First-principles data

* Mg<sub>2</sub>N<sub>2</sub>Zr (P-3m1, trigonal), uniaxially strained by -2% along [0001]: r2SCAN mean transverse strain 0.166 %
* CSiV<sub>2</sub> (Pmn2<sub>1</sub>, orthorhombic): HSEsol+SOC density of states within about 0.2 eV of the Fermi level 0.283 states/eV per atom
* LuPb (Cmcm, orthorhombic): PET-MAD-S 1.6 (machine-learned potential) formation energy -0.5 eV per atom
* HfTiSnO6 (P312): MS1 hole mass (harmonic mean over directions) 1.278 m_e, energy of mixing from Ti2SnO6 and Hf2SnO6 in the P-31m structure 8.803 meV/atom
* VW<sub>3</sub> (Cmcm, orthorhombic): MACE-MPA-0 (machine-learned potential) volume 16 Å³ per atom
* Na2SnZrSe4 (P2/m): PBEsol formation energy -1.1 eV per atom
* InSnO3 (P-31m): rVV10 elastic constant C13 49.62 GPa, elastic constant C33 100.7 GPa, elastic constant C44 12.27 GPa, Poisson's ratio (Hill average) 0.357, longitudinal speed of sound in a polycrystal 4.602 km/s, transverse speed of sound in a polycrystal 2.172 km/s
* Bi<sub>2</sub>In<sub>4</sub>PSb (I-4, tetragonal), +1% (001) biaxial strain: MACE-MPA-0 (machine-learned potential) lowest optical phonon at the zone centre (negative if imaginary) 35.30 cm⁻¹